Calculated properties

compound & space group & case & functional & remark & result \\
\hline
Zr7Pd13 & P-1 & no spin & r2SCAN & - & mean atomic volume 17 Å³ per atom \\
Zr2PbP & R-3m & - & r2SCAN+rVV10 & - & mean atomic volume 22 Å³ per atom \\
Na3Al2(PO4)3 & C2/c & - & r2SCAN & - & net magnetization 0.0 μ_B/atom \\
SnSi2O6 & C2/c & - & r2SCAN+rVV10 & - & enthalpy of formation -2.6 eV per atom \\
CuScO2 (dopant: Mg, doping density: 10^20.7/cm³, growth: 1100 °C at anion share 0.75 and Cu share 1) & - & - & HSE06 defect energies in mass-action equilibrium & in holes, at the solubility limit & log10 of the maximum achievable doping in cm⁻³ 19.34 \\
half-Heusler ZrCoSb & - & - & r2SCAN & - & theoretical density 8.09 g/cm3; energy relative to the most stable decomposition products -222 meV per atom; crystal binding energy relative to isolated atoms 5.09 eV per atom \\
Mg3SbAs & P3m1 & ion: Mg, by: vacancy & the learned potential PET-MAD (on structures that it relaxed and DFT didn't) & - & MLIP energy barrier for magnesium migration via the vacancy mechanism 0.21 eV; ML-potential V_Mg diffusion barrier E_mig for transport in all three directions 0.57 eV \\
Ta2Sb & P4/nmm & - & r2SCAN+rVV10 & - & mean atomic volume 21 Å³ per atom \\